Simulation summary

Q: What does r2SCAN+rVV10 give for Bi2ZnZrO6 in Pc?
A: The ρ is 8.17 g cm⁻³, the energy relative to competing phases is 50 meV/atom and the cohesive energy of the solid is 5.08 eV/atom.

Task: estimate the r2SCAN result for RbSr2AsI2 in C2/m, #12.
Answer: ρ 4.03 g cm⁻³ and cohesive energy of the solid 3.23 eV/atom